DFT results

According to PBE0-D3(BJ), the gas-phase reaction Zr(nPr)(OMe)3 → Zr(OMe)3 + nPr has a Zr-C distance to the leaving ligand in the reactant of 2.242 Å, a total Wiberg-Mayer bond order to the leaving ligand of 0.82, a relaxed force constant of the bond that breaks of 173 N/m, a Bader charge on the leaving ligand in the reactant of -0.55 e and an electronic dissociation energy to unrelaxed fragments of 325 kJ/mol.
At the PBE0-D3(BJ) level, the gas-phase reaction ZrMe2 → ZrMe + Me (remark: a ground state's spin is unsure) shows a Zr-C distance to the leaving ligand in the reactant of 2.177 Å, a total Wiberg-Mayer bond order to the leaving ligand of 0.95, a relaxed force constant of the bond that breaks of 174 N/m, a Bader charge on the leaving ligand in the reactant of -0.57 e and an electronic dissociation energy to unrelaxed fragments of 340 kJ/mol.